Within r²SCAN+rVV10, CuMgScS$_3$ (R3m, #160) is found to have an enthalpy of formation of -1.53 eV/atom. Within r2SCAN, K$_3$Co$_4$F$_{13}$ (I4/mmm, #139) is found to have an enthalpy of formation of -2.48 eV/atom. Within r2SCAN, lanthanum nickel carbide (Cc, #9) is found to have an enthalpy of formation of -0.33 eV/atom. Within r2SCAN, CsCu4S3 (P4/mmm) is found to have an enthalpy of formation of -0.53 eV/atom.